First-principles data

* Ni5Al3(100) slab [No. 55], t_film = 7.4 Å: r²SCAN+rVV10 surface energy 2.7 J/m2
* Ag5Cu3 [No. 99], Cd at the Cu position (Cd_Cu) (site 1 of 3), 1 out of 12: DFT-HSE06 density of states within about 0.4 eV of the Fermi level 0.244 states/eV per atom